single Ir adatom at a B-type step on Ir(111) with 50% Ge in the edge row, at every other site
functional: transition-state theory on r²SCAN+rVV10
remark: this method missed its lab check on barriers; the adatom is metastable, as it's lower once it enters or rearranges the surface; the program warned about an electronic state; the added element's arrangement is assumed; the prefactor is assumed, and may be tenfold off
step-down rate per path via exchange with a step-edge atom at 25 °C: 3.2e+10 s⁻¹